Simulation summary

According to RPBE ΔSCF on r2SCAN+rVV10 geometries, a surface W atom (bonded to 10 W, and to 2 C and Ru of the adsorbate; 0.1 Å above the adsorbate-free surface's top heavy atom) beside intact adsorbed RuCp2 on pristine W(110) (coverage 0.88 per nm²) (remark: its lab check passed, but had no case like this; partly dissociated, with a bond stretched by over 18%) has a W 4f7/2 core-level binding energy relative to E_F (calibrated against one experimental peak) of 31.34 eV and a W 4f7/2 BE shift from the substrate signal of -0.05 eV.